Relaxed structures from a DFT study of the etch step (*As)2(*AsH)GaCl → the surface without it + GaCl(g) (GaCl leaving; once the site has reacted with 1 HCl) on bare GaAs(110)

They can include metastable forms, forms that only their symmetry keeps from distorting, and reference structures, such as a clean host or a free molecule. Many lattices were held, and may come from another functional. Learned potentials proposed many of the starting structures, and made any amorphous part.

A slab (30 As, 1 Cl, 30 Ga and 1 H atoms), relaxed in r2SCAN+rVV10 with the first 24 atoms held:
62
Lattice="11.9803 0 0 0 11.2952 0 0 0 25" pbc="T T F"
As 1.997 1.584 6
As 5.99 1.583 6.001
As 9.984 1.584 6
As 1.997 7.231 6
As 5.99 7.231 6
As 9.984 7.231 6
Ga 0 0.397 6.671
Ga 3.993 0.396 6.671
Ga 7.987 0.396 6.671
Ga 0 6.044 6.671
Ga 3.993 6.044 6.671
Ga 7.987 6.044 6.671
Ga 1.996 2.787 8.159
Ga 5.99 2.787 8.159
Ga 9.984 2.787 8.159
As 0 4.211 8.239
As 3.993 4.21 8.239
As 7.987 4.21 8.239
Ga 1.997 8.434 8.158
Ga 5.99 8.434 8.159
Ga 9.984 8.434 8.158
As 0 9.858 8.238
As 3.993 9.858 8.238
As 7.987 9.858 8.238
Ga 7.995 0.002 10.23
As 1.996 1.435 10.234
As 5.983 1.416 10.209
As 9.989 1.43 10.237
Ga 0.002 5.639 10.24
Ga 3.989 5.653 10.238
Ga 7.993 5.657 10.234
As 1.991 7.085 10.234
As 5.991 7.091 10.246
As 9.995 7.084 10.233
Ga 0.006 11.289 10.243
Ga 3.975 11.283 10.253
Ga 5.983 2.856 12.193
As 0.012 4.2 12.232
As 3.97 4.226 12.245
As 8 4.222 12.234
As 7.992 9.835 12.211
Ga 2.001 2.75 12.328
Ga 9.99 2.79 12.303
Ga 2.017 8.439 12.309
Ga 5.952 8.443 12.334
Ga 10.004 8.429 12.31
As 0.01 9.871 12.253
As 3.982 9.899 12.257
Ga 8.154 0.324 13.801
Ga 0.022 0.407 13.838
Ga 0.008 6.043 13.793
Ga 3.99 6.077 13.813
Ga 7.983 6.063 13.802
As 5.953 1.311 14.111
Ga 3.77 0.031 14.241
As 1.971 1.635 14.508
As 10.014 1.622 14.508
As 1.983 7.247 14.48
As 5.997 7.246 14.497
As 9.99 7.232 14.472
H 6.117 2.256 15.28
Cl 3.995 10.112 16.046

A slab (30 As, 1 Cl, 30 Ga and 1 H atoms), relaxed in r2SCAN+rVV10 with the first 24 atoms held:
62
Lattice="11.9803 0 0 0 11.2952 0 0 0 25" pbc="T T F"
As 1.997 1.584 6
As 5.99 1.583 6.001
As 9.984 1.584 6
As 1.997 7.231 6
As 5.99 7.231 6
As 9.984 7.231 6
Ga 0 0.397 6.671
Ga 3.993 0.396 6.671
Ga 7.987 0.396 6.671
Ga 0 6.044 6.671
Ga 3.993 6.044 6.671
Ga 7.987 6.044 6.671
Ga 1.996 2.787 8.159
Ga 5.99 2.787 8.159
Ga 9.984 2.787 8.159
As 0 4.211 8.239
As 3.993 4.21 8.239
As 7.987 4.21 8.239
Ga 1.997 8.434 8.158
Ga 5.99 8.434 8.159
Ga 9.984 8.434 8.158
As 0 9.858 8.238
As 3.993 9.858 8.238
As 7.987 9.858 8.238
Ga 3.971 0.016 10.222
Ga 7.972 0.002 10.243
Ga 11.948 0.024 10.195
As 1.985 1.425 10.161
As 9.962 1.45 10.242
As 2.036 7.012 10.184
As 10.006 7.014 10.21
As 5.982 1.449 10.253
Ga 0.046 5.569 10.278
Ga 4.054 5.619 10.272
Ga 7.98 5.648 10.274
As 5.975 7.177 10.33
Ga 1.937 8.468 12.119
As 11.903 9.806 12.064
Ga 9.939 8.395 12.226
Ga 2.184 2.519 12.338
As 0.164 4.053 12.271
As 4.05 4.174 12.306
As 8.098 4.211 12.286
As 7.999 9.912 12.274
As 3.727 10.138 12.349
Ga 10.107 2.704 12.387
Ga 6.107 2.769 12.36
Ga 5.87 8.666 12.442
Ga 11.935 5.945 13.734
Ga 4.047 6.08 13.814
Ga 7.967 6.1 13.802
Ga 8.35 0.44 13.866
As 2.69 0.622 13.937
Ga 0.278 11.172 14.024
As 1.918 7.24 14.292
As 6.204 1.386 14.394
As 10.032 7.243 14.435
As 10.402 1.462 14.53
As 5.98 7.32 14.53
H 6.83 2.549 15.163
Ga 0.548 9.171 15.56
Cl 0.569 8.503 17.618

A slab (30 As, 29 Ga and 1 H atoms), relaxed in r2SCAN+rVV10 with the first 24 atoms held:
60
Lattice="11.9803 0 0 0 11.2952 0 0 0 25" pbc="T T F"
As 1.997 1.584 6
As 5.99 1.583 6.001
As 9.984 1.584 6
As 1.997 7.231 6
As 5.99 7.231 6
As 9.984 7.231 6
Ga 0 0.397 6.671
Ga 3.993 0.396 6.671
Ga 7.987 0.396 6.671
Ga 0 6.044 6.671
Ga 3.993 6.044 6.671
Ga 7.987 6.044 6.671
Ga 1.996 2.787 8.159
Ga 5.99 2.787 8.159
Ga 9.984 2.787 8.159
As 0 4.211 8.239
As 3.993 4.21 8.239
As 7.987 4.21 8.239
Ga 1.997 8.434 8.158
Ga 5.99 8.434 8.159
Ga 9.984 8.434 8.158
As 0 9.858 8.238
As 3.993 9.858 8.238
As 7.987 9.858 8.238
As 1.972 1.406 10.145
Ga 3.961 0.004 10.226
As 5.976 1.422 10.231
As 9.97 1.437 10.236
As 10.003 7.029 10.216
As 2.035 7.054 10.218
Ga 7.972 11.292 10.239
Ga 11.942 11.281 10.217
Ga 0.055 5.593 10.274
Ga 4.043 5.631 10.266
Ga 7.964 5.671 10.254
As 5.962 7.191 10.328
As 11.893 9.75 12.129
As 8.059 4.2 12.232
Ga 1.961 8.435 12.247
Ga 2.177 2.583 12.266
Ga 6.102 2.731 12.321
Ga 10.096 2.792 12.31
As 0.164 4.113 12.274
As 4.076 4.148 12.268
Ga 9.891 8.369 12.268
As 7.977 9.91 12.27
As 3.719 10.154 12.369
Ga 5.858 8.647 12.48
Ga 0.264 0.249 13.664
Ga 8.332 0.45 13.826
Ga 0.019 6.017 13.768
Ga 3.973 6.039 13.778
Ga 7.971 6.06 13.771
As 2.664 0.682 13.907
As 6.198 1.398 14.392
As 9.991 7.204 14.445
As 1.988 7.25 14.429
As 10.36 1.567 14.469
As 5.959 7.23 14.496
H 6.828 2.581 15.128
